{"compound": "InAsO4", "space_group": "Cmcm", "system": "Pb substituting for In, 1 in 8", "method": "HSE12s", "calculated gap between filled and empty levels [eV]": 0.854, "net spin moment of the cell [μB]": 1, "largest spin moment on one atom [μB]": 0.233}
{"compound": "Ge5Si9C2", "space_group": "Pm, No. 6", "system": "neutral silicon-on-germanium antisite (SiGe) (next to 2 Ge and 2 Si), periodic cell with 32 atoms", "method": "LAK", "calculated gap between filled and empty levels [eV]": 0.000}
{"compound": "molybdite (MoO3)", "system": "gold replacing molybdenum (AuMo), x_Au = 25%", "method": "MVS", "calculated gap between filled and empty levels [eV]": 0.000}
{"compound": "Pb6SnS7", "space_group": "R-3", "system": "As substituting for S (next to 6 Pb), 1 in 28", "method": "PBEsol", "calculated gap between filled and empty levels [eV]": 0.000}